Compound  Symmetry  Theory  Remark  Net moment [μB/atom]
Ga4LuYb  Pmmn  DFT (r2SCAN)  -  0.00
Hf3Mg2N6Sr  C2/m  DFT (r2SCAN)  -  0.00
FeAl(BO3)2  R-3  r2SCAN+U  -  0.00
Rb2PtTe2  Immm  r2SCAN+rVV10  -  0.00
Na11HgMo4F22  P1  r2SCAN+U  -  0.00
LuIr2In  Fm-3m  DFT (r2SCAN)  -  0.00
MoO12P2Zr2  Pbcn  r2SCAN+U  -  0.00
B2Rh3Tb  P6/mmm  DFT (PBE)  4f moments left out  0.00
HScSe2  Cmc21  r2SCAN+D4  -  0.00
Co2GaRh4Zn  R-3m  DFT (PBE)  -  0.83
F6NiRh  R-3  r2SCAN+U  -  0.38
Cl2K  C2/m  DFT (r2SCAN)  -  0.00
CdCsCuS2  Cmme  r2SCAN+rVV10  -  0.00
LaNi4Rh  Cmmm  DFT (r2SCAN)  -  0.37
CdCs2Se4Sn  I-42m  HSEsol  -  0.00
GeI2Y2  P-3m1  r2SCAN+D4  -  0.00
AlCl6Cs3  Fm-3m  r2SCAN+rVV10  -  0.00
Pd5Br2Cl8  P-1  r2SCAN+rVV10  -  0.00
K3Sb3Sn  Cm  r2SCAN+rVV10  -  0.00
Co5NiPt2  P4/mmm  DFT (r2SCAN)  -  1.42
maleevite (B2BaO8Si2)  -  DFT (r2SCAN)  -  0.00
AuBaGa  P213  DFT (r2SCAN)  -  0.00
F6HgV  P-1  r2SCAN+U  -  0.00
Ba2BiO6Y  C2/m  DFT (PBE)  -  0.00